Computed values

We ran RPBE on Ta self-diffusion along the Σ5 (310)[001] symmetric tilt grain boundary in bcc Ta (remark: the same calculation in r2SCAN missed its lab check) and found that its Ea along [001], with any defect formation energy included is 1.74 eV, its Ea along [1-30], with any defect formation energy included is 1.74 eV and its minimum activation energy over directions, referenced to bulk diffusion is -1.84 eV.
We ran LAK on r2SCAN geometries on an O atom (bonded to 1 In, 1 Ga and 1 Zn; 3.77 Å from the defect) at interstitial H (charge -1; as a hydroxyl; nearest metals In at 2.6 Å, Zn at 2.7 Å, In at 2.7 Å, Ga at 3.0 Å and Ga at 3.1 Å) in underdense amorphous InGaZnO4 of density 4.75 g/cm³ (remark: such values missed their lab check; a learned potential made the glass; metals trap two of the electrons, and in HSE06 such forms are almost never as stable as charge +1) and found that its C_Q (e²qQ/h) of ¹⁷O is 3.75 MHz.
We ran PBEsol on HSE06 geometries on Sb at the Al position in corundum (aluminium oxide) (charge -3, spin 1/2, about C1 symmetry, nucleus: Al with 6 O at 1.82 to 1.99 Å, 4.65 Å from the atom with the most spin) (remark: this charge is never the stable one) and found that its ²⁷Al quadrupolar coupling constant is -4.00 MHz and its N↑ − N↓ in the atom's Voronoi cell is 0.009 electrons.
We ran r2SCAN on the O-site F dopant in amorphous InGaZnO (In/Ga/Zn = 2/1/3) (charge state +1, F⁻ ion bound to Zn (2.05 Å), In (2.13 Å) and In (2.26 Å)) (remark: a learned potential made the glass) and found that its largest harmonic vibrational wavenumber with only the defect atoms free to move is 411 1/cm and its Bader partial charge on that fluorine is -0.79 e.
When Ba-doped m-Hf0.5Zr0.5O2 (P21/c), 6.25 cat% Ba, with 3.12% compensating O vacancies (in-plane lattice fixed to the polar phase's (111) plane at -2% biaxial strain, most stable orientation of this phase, one Hf15Zr15Ba2O62 special quasirandom structure) is calculated with r2SCAN+rVV10, the crystallographic density is 7.912 g cm⁻³ and the effective polar phonon wavenumber is 325 1/cm.
We ran CCSD(T)//ωB97X-D3(BJ) on the gas-phase dissociative ionization e⁻ + HNEtMe → CH2NHMe + CH3⁺ + 2 e⁻ (parent molecule: ethylmethylamine) and found that its minimum energy thermochemically required for the reaction at 0 K is 13.27 eV.
When Ru growth on Ru(0001) by thermal ALD, half-cycle A: Ru(CO)5, half-cycle B: HCOOH (doses: 10 Pa for 2 s then 100 Pa for 10 s, with 5 s purges) is calculated with a mean-field microkinetic model on optB88-vdW//rev-vdW-DF2 (worse than guessing on published processes) (remark: this model missed its lab check; the model has no sink for the precursor's carbon, so any that stays limits growth; unlimited, CVD-like growth from an endless supply of gas, with solid C favoured), the net number of Ru atoms deposited per unit area per cycle at 100 °C is 8.2 atoms/nm², the net number of Ru atoms deposited per unit area per cycle at 200 °C is 5600 atoms/nm², the net number of Ru atoms deposited per unit area per cycle at 300 °C is 140000 atoms/nm² and the net number of Ru atoms deposited per unit area per cycle at 400 °C is 130000 atoms/nm².
When the gas-phase ion-pair formation e⁻ + SnMeEt → SnEt⁺ + CH3⁻ + e⁻ is calculated with ωB97M-V//ωB97X-D3(BJ) (remark: not checked against measurements), the minimum energy thermochemically required for the reaction at 0 K is 8.98 eV.
We ran r2SCAN+rVV10 on Er-substituted polar orthorhombic ZrO2 with Er on 18.8% of cation sites and 4.69% of the O sites vacant to compensate it (σ = 0, Zr26Er6O61 SQS (one configuration), homogeneous P reversal through P4_2/nmc) (remark: not checked against measurements; the polar phase is strongly distorted; a more distorted form of the stress-free polar phase is lower; the tetragonal structure is distorted; the reversed state isn't stable) and found that its Eb to reach the tetragonal phase is 11.3 meV per formula unit.
We ran CCSD(T)//ωB97X-D3(BJ) on the electron-induced loss of a singly charged bromine cation from gas-phase IrO2Br leaving neutral IrO2 and 2 free electrons (remark: not checked against measurements; some of this molecule's thresholds have a large triples correction) and found that its minimum energy thermochemically required for the reaction at 0 K is 14.66 eV.
When the reaction Co(Me-amd)2* → Co(CH3NC(CH3)NCH2)(Me-amd)* + H* on Co(0001) (Me-amd: N,N'-dimethylacetamidinate) is calculated with optB88-vdW//rev-vdW-DF2 (remark: this method puts whole depositions too far uphill), the energy of reaction with all species adsorbed separately is 0.06 eV.
When Al vacancy in Ni5Al3 (Cmmm) (the 4j Al site, with the a axis shorter than b) is calculated with PBEsol + defect scattering theory (remark: not checked against measurements), the average residual resistivity per at.% over crystal directions, dilute limit is 11.6 μΩ cm per at.%.